Simulation summary

crystal & symmetry & method & energy of formation [eV/atom] \\
\hline
HfZrN2 & P-3m1 & SevenNet-0 (machine-learned potential) & -1.72 \\